Simulation summary

monoclinic Mg₂TaN₃ in C2/c, No. 15, [010] axis strained uniaxially by +1.5% by PBEsol → mean electron mass 0.58 m_e
BaNiF6 in R-3m, +3% biaxial strain in the (0001) plane by PBEsol (remark: doubtful) → mean electron mass 2.15 m_e
triclinic C₃₀H₂₀ in P1̄, No. 2, external pressure of 1 GPa by r2SCAN+D3(BJ) (remark: doubtful) → mean electron mass 2.81 m_e
orthorhombic Rb₂AgAuCl₅F in Fmm2, No. 42 by BEEF-vdW → mean electron mass 0.77 m_e
rhombohedral SnGeO₃ in R3̄, No. 148, [112̄0] axis strained uniaxially by +1% by r2SCAN+rVV10 (remark: doubtful) → mean electron mass 0.87 m_e
MgAl2S4 in R-3m by PBEsol → mean electron mass 0.46 m_e
triclinic C₁₂H₁₀Cl₂HgN₂O₄ in P1̄, No. 2 by HSE06+D3(BJ) → mean electron mass 6.05 m_e
triclinic C₃₈H₅₂N₂O₂ in P1̄, No. 2 by r2SCAN+D3(BJ) → mean electron mass 1.88 m_e
Mg8SSe7 in P3m1, -3% biaxial strain in the (0001) plane by vdW-DF-C09 → mean electron mass 0.20 m_e
cubic LiNbIrAl in F4̄3m, No. 216 by r2SCAN (remark: doubtful: the gap is so narrow that the bands may be inverted) → mean electron mass 0.26 m_e
perovskite KTaO₃, +0.5% equibiaxial strain in (110) by r2SCAN-L → mean electron mass 0.43 m_e; vs measured: unstrained KTaO3 (perovskite, Pm-3m): electron mass 0.8 m_e (density-of-states, Seebeck coefficient)
post-perovskite MgGeO₃ in Cmcm, No. 63, +0.5% equibiaxial strain in (001) by optB88-vdW → mean electron mass 0.28 m_e